kotoite-type Mg3B2O6, point defect V_B^{×}, 44-atom host supercell, chemical potentials taken from the elemental phases by PBE (remark: doubtful: it includes the strain energy of another functional's geometry) -> formation energy 10.09 eV
Ag1 Sc1 Sn1 (space group P31m, no. 157), point defect V_Sn^{×} (next to 6 Ag and 3 Sc), 27-atom host supercell, chemical potentials taken from the elemental phases by PBEsol -> formation energy 1.87 eV